First-principles data

* amorphous In-Ga-Zn-O (In:Ga:Zn = 2:1:3), O atom (bonded to 1 In, 2 Ga and 1 Zn; 3.56 Å from the defect) at an O vacancy (charge +2; the missing O was bonded to 1 In, 1 Ga and 2 Zn; nearest metals Zn at 2.1 Å, Zn at 2.3 Å, In at 2.4 Å, Ga at 2.4 Å and Zn at 3.3 Å): LAK on r2SCAN geometries (remark: such values missed their lab check; a learned potential made the glass) quadrupole coupling C_Q of ¹⁷O 2.14 MHz
* adsorbate-free In2O3(111) (bixbyite), ligand transfer O* + CF4 → O-CF3* + F*, which hands F to a top In atom (originally bonded to 5 O), 1.78 nm² surface cell: transition-state theory on ωB97M-V//r2SCAN+rVV10 (remark: not checked against measurements; the ligand ends on another atom) log10 of the rate of crossing the barrier in s⁻¹ (from the gas at 1 Torr, per free site, 150 °C) -26.5, log10 of the rate of crossing the barrier in s⁻¹ (from the gas at 1 Torr, per free site, 250 °C) -20.9, log10 of the rate of crossing the barrier in s⁻¹ (from the gas at 1 Torr, per free site, 350 °C) -17.2, log10 of the rate constant of crossing the barrier in s⁻¹ (from the adsorbed state, 150 °C) -20.2, log10 of the rate constant of crossing the barrier in s⁻¹ (from the adsorbed state, 250 °C) -14.1, log10 of the rate constant of crossing the barrier in s⁻¹ (from the adsorbed state, 350 °C) -10.0
* Si monovacancy near the interface between SiO2 and Si(111), 3.8 Å into the Si from interface 2, at a site bonded to 4 Si: HISS (remark: one site in one model; one charge is only metastable; a nearby site is lower; a lower state of another sort isn't counted; includes a wider rearrangement of the stack; the defect moves or rebonds away from this site; the same calculation in HSE06 missed its lab check) transition level above valence band of Si (+1/0) -0.20 eV, transition level above valence band of Si (0/-1) 1.48 eV
* otherwise Cl-covered Ge(001)-2×1, reaction SnCl2(g) → SnCl2* (addition to dangling bonds; the Sn atom bridges the two sites) at the two atoms of one dimer (bare Ge and bare Ge), 2.56 nm² cell: RPBE//r2SCAN+rVV10 (remark: not checked against measurements) reaction energy (from the separated reactants to the product) 0.18 eV
* ZrO2 in the antipolar Pbca structure with a cation-site Ti doping level of 12.5%, in-plane lattice fixed to the polar phase's (111) plane at -2% biaxial strain, most stable orientation of this phase, one Zr28Ti4O64 special quasirandom structure: GGA-PBEsol (remark: not checked against measurements) shortest edge of the pseudocubic cell 4.950 Å, middle edge of the pseudocubic cell 5.005 Å, longest edge of the pseudocubic cell 5.183 Å
* reaction Al(acac)Cl* → AlCl* + acac* on Al/Cu-terminated η2-CuAl(001) (axes b < c < a), acac: acetylacetonate: RPBE//rev-vdW-DF2 activation barrier from the adsorbed reactant 1.23 eV
* HfO2 (space group No. 29), tungsten incorporated on the hafnium sublattice, charge -2, spin 1, about C1 symmetry, nucleus: W with 6 O at 2.09 to 2.32 Å and 1 Hf at 2.88 Å, part of the defect and with the most spin: PBEsol on HSE06 geometries (remark: this charge is never the stable one; the electron may be partly the host's own) net spin on the atom (in its Voronoi cell) 1.385 electrons
* amorphous oxide of In and Ga in the atomic ratio 1:1, Ga atom (bonded to 4 O; 1.66 Å from the defect) at an O vacancy with one H 4.3 Å away (charge -1; as H on metal; the missing O was bonded to 1 In and 2 Ga; the metals nearest to the vacant site are Ga at 1.6 Å, Ga at 1.7 Å, In at 1.8 Å, Ga at 2.7 Å and Ga at 4.2 Å): r²SCAN (remark: such values missed their lab check; a learned potential made the glass; metals trap two of the electrons, and in HSE06 such forms are almost never as stable as charge +1) quadrupole coupling C_Q of ⁷¹Ga -14.2 MHz, field-gradient asymmetry η 0.33